2H-silver indium oxide, neutral oxygen-site vacancy, O-rich / DFT (r2SCAN) / energy of formation 3.5 eV
Sr2GdMoO6 (P21/c) / r2SCAN+U / bulk modulus B_0 142 GPa